Simulation summary

With r2SCAN+DMFT at 600 K with a fixed double counting, we obtain for BFe3Mn3Si2 [P-62m] (double counting: fixed, bands: r2scan, kelvin: 600) a percentage of magnetic-ion-derived states at the poorer edge of the DMFT gap E_g, reported as 0 if E_g is zero or set by a wide band of 0.00 %.
Calculations on NaNbO6SrV [I4122] (double counting: following, bands: pbesol, kelvin: 600) with PBEsol+DMFT at 600 K yield a percentage of magnetic-ion-derived states at the poorer edge of the DMFT gap E_g, reported as 0 if E_g is zero or set by a wide band of 0.00 %.
Calculations on Ag2Ti [P-3m1] with PBEsol+DMFT at 600 K with a fixed double counting yield a percentage of magnetic-ion-derived states at the poorer edge of the DMFT gap E_g, reported as 0 if E_g is zero or set by a wide band of 0.00 %.